Computed values

fcc Cu Σ3(111)[1-10] symmetrical tilt grain boundary with As solute, one solute atom per 0.66 nm²
functional: r2SCAN meta-GGA
remark: this method missed its lab check
segregation energy from a substitutional site in bulk Cu (negative if bound) (most stable site): -0.02 eV

Mg at the coincidence interface of Cu(111) with two sheets of 2H-MoS2, one solute atom per 1.04 nm², matched at 19:12 surface cells, rotated by 6.6°, MoS2 strained by -0.2% and -0.2%
functional: r2SCAN+rVV10
remark: not checked against measurements; an idealized interface, with no sites tried inside the MoS2
segregation energy from a substitutional site in bulk Cu (negative if bound) (most stable site): -0.30 eV

As at the coincidence interface of Cu(111) with β-Si3N4(0001), substituting on the most compressed Cu site, one solute atom per 0.50 nm², matched at 9:1 surface cells, rotated by 0°, Si3N4 strained by -0.3% and -0.3%
functional: r2SCAN meta-GGA
remark: not checked against measurements; an idealized interface, with no sites tried inside the Si3N4
segregation energy from a substitutional site in bulk Cu (negative if bound): -0.08 eV